In experiments on bulk Eu (phase not stated), the band gap is 0 eV (metallic, no gap).
Q: What does r²SCAN give for the (10-10) surface of Eu (europium) in P63/mmc, hexagonal (9.9 Å thick film)?
A: The calculated band gap is 0.00 eV.